Crystal & Symmetry & Theory & per-atom electron population of the occupied Cs(5p) states & VBM-referenced center of mass of the occupied Cs 5p partial DOS [eV] & per-atom electron population of the occupied Ga(4s) states & VBM-referenced center of mass of the occupied Ga 4s partial DOS [eV] & per-atom electron population of the occupied Ga(4p) states & VBM-referenced center of mass of the occupied Ga 4p partial DOS [eV] \\
\hline
CsGaSiO$_4$ & P6$_3$ & r2SCAN & 5.9 & -5.94 & 0.4 & -6.66 & 0.8 & -4.02 \\